First-principles data

mTASK gives triclinic C$_8$H$_6$N$_2$O$_2$Se$_4$ (P-1, #2) (+1.6% equibiaxial strain in (100), other strain components zero) (remark: doubtful) a conduction-band effective mass of 0.98 m₀.

GGA-PBEsol predicts that orthorhombic B$_5$N$_3$PAs (Imm2, #44) (remark: doubtful) has a hole effective mass (harmonic mean over directions) of 0.269 m₀.

HSE gives cubic Cd$_3$SnTe$_4$ (Pm-3m, #221) (+1.5% shear deformation between [110] and [001]) a density of states N(E) averaged over approximately E$_F$ ± 0.2 eV of 0.149 states/eV per atom.

HSE06+D3 gives tetragonal CHN (I4mm, #107) (1 GPa) a calculated minimum direct energy gap of 8.466 eV and a hole effective mass (harmonic mean over directions) of 2.452 m₀.